transition-state theory on r2SCAN+rVV10 run on disordered RuO2 on Ru(0001) with an OH density of 3.8 nm⁻² (ruthenium native-oxide model), TiCl4 adsorbed, A = 1.57 nm², P = 10 Pa (remark: not checked against measurements; a structure isn't fully relaxed; one patch of a glass that a learned potential made; the reference surface relaxed to a lower form) finished: log10 of the equilibrium fractional coverage by the intact molecule, ignoring reactions (250 °C) = 0.0
harmonic transition-state theory on RPBE//rev-vdW-DF2 run on *TaI5 → *TaI4 + *I on TaSi2(10-12) (Si-terminated) (remark: the surface itself rearranges; the saddle has no imaginary mode on a rigid slab; the saddle is mainly another motion than the bond's breaking; further bonds break past the saddle) finished: log10 of the backward rate constant in s⁻¹ (300 °C, per site at unit coverages) = 1.2
ωB97M(2)//PBE0-D3(BJ) run on gas-phase reaction GaMeF2 → GaF2 + Me (remark: not checked against measurements) finished: bond dissociation enthalpy at 298 K = 328.0 kJ/mol
r2SCAN run on YNi4P2 (P42/mnm), r2SCAN structure finished: mean Fermi velocity = 2.48 ×10⁵ m/s
r2SCAN-D4//ωB97X-D3(BJ) run on gas-phase dissociative ionization e⁻ + GaH3(py) → GaH2(py)⁺ + H + 2 e⁻, py: pyridine (remark: not checked against measurements) finished: thermochemical threshold energy at 0 K = 8.59 eV
B2GP-PLYP-D3(BJ)//ωB97X-D3(BJ) run on gas-phase ion-pair formation e⁻ + RuCpMe → RuCp⁺ + CH3⁻ + e⁻ (remark: not checked against measurements) finished: thermochemical threshold energy at 0 K = 8.61 eV
B3LYP-D4/C-PCM run on fourth transition state in the aqueous cleavage of the Si-N bond of SiF3-N(SiH3)2 (a cluster model of silicon nitride) by water (helped by NH4⁺), 3 further explicit waters, etchant at 1 mol/L, associative path; at this point: Si-N breaks finished: Si-N distance (bond to the leaving group) = 2.341 Å, magnitude of the imaginary frequency = 179 cm-1
rev-vdW-DF2 run on CH4* → CH3* + H* on Al-precovered Al/Ni-terminated NiAl(110) (12.8 Al/nm²), cell cross-section 0.94 nm^2 (remark: this method missed its lab check on clean surfaces' barriers; the surface itself rearranges) finished: reverse activation barrier from the separately adsorbed products = 1.39 eV
transition-state theory on r2SCAN+rVV10 run on B/P co-doped amorphous silica (3 B and 2 P per 14 Si, Si28B6P4O75 supercell), reaction B-O + HF → B-F + H-O of one molecule with one B-O bond, one scissile bond (1.36 Å, chosen for a low TS), attacked B center bound to 3 O, leaving-group O to 1 B and 1 Si at 139° to the scissile bond (remark: not checked against measurements; the glass is a bond-switching model; the attacked bond doesn't fully break; no tunnelling or back reaction) finished: log10 of the prefactor in s⁻¹ (including the zero-point term, 900 °C) = 12.8
LAK on r2SCAN geometries run on amorphous In-Ga-Zn oxide (In:Ga:Zn = 10:1:1), O atom (bonded to 2 In and 1 Ga; 3.73 Å from the defect) at an O vacancy (charge 0; the missing O was bonded to 4 In; nearest metals In at 1.7 Å, In at 2.3 Å, In at 2.6 Å, In at 2.7 Å and Ga at 3.4 Å) (remark: such values missed their lab check; a learned potential made the glass; it may ionize in a larger cell) finished: quadrupole coupling C_Q of ¹⁷O = 4.06 MHz
PBE0-D3(BJ)//ωB97X-D3(BJ) run on the gas-phase ion-pair formation e⁻ + Hdmamp → (CH3)2NCHC(CH3)2OH⁺ + H⁻ + e⁻, parent molecule: 1-dimethylamino-2-methyl-2-propanol (remark: not checked against measurements) finished: thermochemical threshold energy at 0 K = 8.37 eV
r2SCAN+rVV10 run on 3-hexyne adsorbed on Si(100)-(2×1), with one OH and one H on each dimer, and every OH on the same side of the row, 0.85 intact molecules per nm² (remark: at best metastable, as a reacted form is lower in r2SCAN+rVV10) finished: shortest nonbonded distance from adsorbate C to surface H = 2.14 Å
r2SCAN-D4//rev-vdW-DF2 run on sublimation 1/2 Cu2(C10H19N2)2(s) → CuC10H19N2(g) (C10H19N2 has SMILES CC(C)(C)N=C1CCC(C)(C)[N-]1), P21/c phase, molecular solid, 2 formula units in each primitive cell (remark: the same calculation in rev-vdW-DF2 missed its lab check on differences between like compounds) finished: static sublimation energy (no vibrations) = 322.6 kJ/mol, sublimation enthalpy at 298 K = 315.9 kJ/mol
r2SCAN+rVV10 run on α-cristobalite SiO2 cut along the (101) plane and hydroxylated to 4.9 Q³ Si–OH groups per nm², etch step (*O)SiF3 + PF5(g) → *OPF4 + SiF4(g) (PF5 breaking the last Si-O back bond; once the site has reacted with 2 HF), supercell cross-section 1.63 nm² (remark: this method missed its lab check on barriers) finished: activation barrier (from the adsorbed state) = 1.61 eV, transition-state energy (relative to the separated reactants) = 1.23 eV, reverse barrier (from the adsorbed products) = 1.69 eV, overall barrier (largest rise from any state to a later one, desorption included) = 1.61 eV
PBE0-D3(BJ) run on gas-phase reaction IrH(PF3)4 → Ir(PF3)4 + H finished: Ir-H distance to the leaving ligand in the reactant = 1.625 Å, total Wiberg-Mayer bond order to the leaving ligand = 0.52, relaxed force constant of the bond that breaks = 266 N/m, Bader charge on the leaving ligand in the reactant = -0.13 e, electronic dissociation energy to unrelaxed fragments = 364 kJ/mol
r2SCAN run on O vacancy with added N near the amorphous HfO2/amorphous InGaZn4O7 interface, 1.8 Å from interface 1 on the amorphous InGaZn4O7 side (remark: one site in one model; a lower structure may be missing; includes a wider rearrangement of the stack; not checked against measurements) finished: passivation reaction energy (negative if exothermic) exchanging atoms with N2 molecules (Fermi level at mid-gap of amorphous InGaZn4O7) = 2.00 eV, passivation reaction energy (negative if exothermic) from NH3, releasing 3/2 H2 (Fermi level at mid-gap of amorphous InGaZn4O7) = 2.99 eV
ωB97M-V/SMD//B3LYP-D4 run on the second transition state in the aqueous cleavage of the Sn-O bond of Sn(OH)3-OSn(OH)3 (a cluster model of SnO2) by acetic acid, 3 further explicit waters, etchant at 1 mol/L, a path on which the metal first binds the new group; at this point: Sn-O forms and Sn-O breaks finished: Sn-O Wiberg bond order (bond to the leaving group) = 0.10, intrinsic atomic orbital charge on the central Sn = 1.93 e, intrinsic atomic orbital charge on the leaving O = -0.91 e, Sn-O Wiberg bond order (forming bond) = 0.31
a collision-limit estimate on CCSD(T)//PBE0-D3(BJ) run on gas-phase reaction TiF3Cl → TiF3 + Cl (remark: not checked against measurements) finished: log10 of an upper bound on the high-pressure rate constant in s⁻¹ (200 °C) = -25.8, log10 of an upper bound on the high-pressure rate constant in s⁻¹ (300 °C) = -18.4, log10 of an upper bound on the high-pressure rate constant in s⁻¹ (400 °C) = -13.2
rev-vdW-DF2//r2SCAN+rVV10 run on unpassivated, adsorbate-free p(2x2) Si0.5Ge0.5(100) with buckled surface dimers, Si2H6 adsorbed, simulation cell cross-section 1.22 nm² (remark: not checked against measurements; one random arrangement of the alloy) finished: molecular adsorption energy (negative if bound) = -0.53 eV
LAK on r2SCAN geometries run on amorphous In-Ga-Zn-O (In:Ga:Zn = 1:3:2), O atom (bonded to 1 In and 2 Ga; 3.57 Å from the defect) at an O vacancy (charge +2; the missing O was bonded to 2 In and 2 Zn; nearest metals In at 2.0 Å, In at 2.2 Å, Zn at 2.7 Å, Zn at 3.2 Å and Zn at 3.7 Å) (remark: such values missed their lab check; a learned potential made the glass) finished: quadrupole coupling C_Q of ¹⁷O = 3.95 MHz
r2SCAN+rVV10 run on amorphous Si2N2O with NH2, OH and NH surface densities of 1.7, 3.4 and 3.4 nm⁻², respectively, etch step (*NH)2(*O)SiF + HF(g) → (*NH)2SiF2 + *OH (HF breaking the Si-O back bond), before its 1.64 Å bond breaks, the reacting Si has bonded neighbors F at 1.59 Å, O at 1.64 Å and N at 1.69 and 1.71 Å, simulation cell area 1.18 nm² (remark: its edge-sharing tetrahedra may be unusually reactive; one patch of a glass that a learned potential made; one site of one small amorphous model; the surface is metastable, as it has a lower form) finished: zero-point correction to the reaction energy (from the separated reactants to the product) = 0.08 eV
rev-vdW-DF2 run on C2* on NiSi(010) (Ni/Si termination, cell with b < a < c) (remark: the surface itself rearranges) finished: net Bader charge on the adsorbate = -1.76 e, work function change on adsorption (one adsorbate per 1.16 nm²) = -0.04 eV, highest harmonic wavenumber of the adsorbate = 1605 cm-1
HSE06 run on 2H-AlN, Na_{i} (remark: a lower state may be missing; a further charge may be stable; this method missed its lab check) finished: highest stable charge = 1 e, lowest stable charge = 0.00 e
ωB97M-V//ωB97X-D3(BJ) run on gaseous SnMeF2, name: difluoro(methyl)tin finished: Sn 5p share of the orbital emptied by vertical ionization = 34 %, Sn 5s share of the orbital emptied by vertical ionization = 26 %, C 2p share of the orbital emptied by vertical ionization = 18 %, F 2p share of the orbital emptied by vertical ionization = 13 %, share of the orbital emptied by vertical ionization that lies outside the free atoms' occupied shells = 5 %, root-mean-square radius of the orbital emptied by vertical ionization = 1.8 Å
PBEsol on r2SCAN+rVV10 geometries run on rutile TiO2/GeO2 (100) superlattice, 2 and 1 cation planes in turn, stress-free, space group Pnnm, the ideal rutile cell's axes (remark: not checked against measurements) finished: mean Born effective charge of Ti along a = 5.11 e, mean Born effective charge of Ti along b = 5.23 e, mean Born effective charge of Ti along c = 7.66 e, mean Born effective charge of Ge along a = 5.49 e, mean Born effective charge of Ge along b = 5.22 e, mean Born effective charge of Ge along c = 4.45 e
ωB97M-V//r2SCAN+rVV10 run on a-HfO2 surface, no adsorbates, reaction Hf(Me2amd)* + H(Me2amd)(g) → Hf(Me2amd)2* + H* (on O) (Me2amd = N,N'-dimethylacetamidinate) at a top Hf atom (originally bonded to 5 O), 1.19 nm^2 surface supercell (remark: not checked against measurements; a state may be metastable; one patch of a glass that a learned potential made) finished: reaction energy of the ligand's uptake = -0.52 eV
ωB97M-V//PBE0-D3(BJ) run on the gas-phase reaction Mg(dmap)2 + H2O → Mg(OH)(dmap) + Hdmap, dmap: 1-dimethylamino-2-propoxo (remark: not checked against measurements) finished: reaction enthalpy at 298 K = 69.3 kJ/mol, Gibbs energy of reaction at 298 K and 1 bar = 50 kJ/mol, Gibbs energy of reaction at 500 K and 1 bar = 36 kJ/mol, Gibbs energy of reaction at 700 K and 1 bar = 21 kJ/mol
rev-vdW-DF2 run on OH_ads → H_ads + O_ads on Mo5Si3(110), Si-terminated (remark: this method missed its lab check) finished: activation barrier from the adsorbed reactant = 0.96 eV
HSE06 on r2SCAN geometries run on In-Zn-O in the amorphous phase (In:Zn at. ratio 1:3), O atom (bonded to 1 In and 3 Zn; to 2 In and 2 Zn without the defect; 3.17 Å from the defect) at an O vacancy holding one H (charge -1; as H on metal; the missing O was bonded to 1 In and 3 Zn; nearest metals Zn at 2.0 Å, Zn at 2.1 Å, Zn at 2.4 Å, In at 2.5 Å and Zn at 3.1 Å) (remark: such values missed their lab check; a learned potential made the glass; it may ionize in a larger cell; metals trap two of the electrons, and in HSE06 such forms are almost never as stable as charge +1; includes a lasting rearrangement of the glass) finished: quadrupole coupling C_Q of ¹⁷O = 2.51 MHz
r2SCAN with HSE06 band edges run on cubic SrTiO3, W_{i} (remark: a lower state may be missing; spin-orbit coupling matters here, and is left out; less sure for a partly filled d or f shell; the host's gap is unsure) finished: transition level above valence band (+5/+4) = 2.71 eV, transition level below conduction band (+5/+4) = 0.62 eV, transition level above valence band (+4/+1) = 2.88 eV, transition level below conduction band (+4/+1) = 0.45 eV, transition level above valence band (+1/0) = 3.05 eV, transition level below conduction band (+1/0) = 0.28 eV
RPBE on r2SCAN geometries run on Ru-site Cu in amorphous Ru37Ta37N26, avg. over sites (remark: not checked against measurements; a learned potential made the glass; only 2 sites gave a value; sites were chosen for an easy hop of the host's atom) finished: barrier to hop into a neighbouring Ru vacancy = 0.72 eV
r2SCAN ΔSCF on r2SCAN+rVV10 geometries run on bare alpha-Al2O3 (0001), surface Al atom (bonded to 3 O, and to O of the adsorbate; 0.3 Å above the adsorbate-free surface's top heavy atom) beside intact adsorbed MoOCl4, surface concentration Γ = 0.73 nm⁻² (remark: its lab check passed, but had no case like this; partly dissociated, with a bond stretched by over 18%; its calibration, in a metal, may not carry over; a bond of the surface opens) finished: core-level Al 2p3/2 binding energy (from the vacuum level of the adsorbate-free surface, calibrated to one measured line) = 78.81 eV